Calculated properties

r²SCAN ΔSCF predicts that a hydroxyl's O at interstitial H (charge -1; with two electrons trapped on metals) in a-InGaZnO (In:Ga:Zn = 1:1:2) (remark: a learned potential made the glass; most sites may ionize in a larger cell; some sites aren't minima in HSE06; most sites include a lasting rearrangement of the glass; most sites are probably less stable than at charge +1) has a 1-sigma scatter of the oxygen 1s core-electron binding energy shift (ΔCEBE) across 33 sites of 0.43 eV.